DFT results

According to DFT-r2SCAN, Y2Be2GeO7 (P-421m) has a clamped-ion permittivity ε$_{∞}$ computed with the r2SCAN functional of 3.53.
At the DFT-r2SCAN level, AlAgSiTe$_{4}$ (I$\bar{4}$) shows a clamped-ion permittivity ε$_{∞}$ computed with the r2SCAN functional of 8.43.
At the DFT-r2SCAN level, TiMg$_{6}$O$_{8}$ (Fm$\bar{3}$m) shows a clamped-ion permittivity ε$_{∞}$ computed with the r2SCAN functional of 3.31.
At the DFT-r2SCAN level, In$_{4}$ZnP$_{4}$S (R3m) shows a clamped-ion permittivity ε$_{∞}$ computed with the r2SCAN functional of 8.76.
At the DFT-r2SCAN level, MgSi$_{2}$O$_{5}$ (Pbam) shows a clamped-ion permittivity ε$_{∞}$ computed with the r2SCAN functional of 3.05.
At the DFT-r2SCAN level, WZrLi$_{2}$O$_{6}$ (R3) shows a clamped-ion permittivity ε$_{∞}$ computed with the r2SCAN functional of 4.76.
According to DFT-r2SCAN, Cu2In2Se3S (C2) has a clamped-ion permittivity ε$_{∞}$ computed with the r2SCAN functional of 11.84.
At the DFT-r2SCAN level, beta-cadmium oxalate shows a clamped-ion permittivity ε$_{∞}$ computed with the r2SCAN functional of 3.03.
According to DFT-r2SCAN, scheelite-type thorium germanate has a clamped-ion permittivity ε$_{∞}$ computed with the r2SCAN functional of 4.11.
At the DFT-r2SCAN level, thallium tetrafluoroaluminate (P4/mmm) shows a clamped-ion permittivity ε$_{∞}$ computed with the r2SCAN functional of 2.72.
According to DFT-r2SCAN, B20 ruthenium monosilicide has a clamped-ion permittivity ε$_{∞}$ computed with the r2SCAN functional of 34.24.
According to DFT-r2SCAN, orthorhombic indium monosulfide has a clamped-ion permittivity ε$_{∞}$ computed with the r2SCAN functional of 8.48.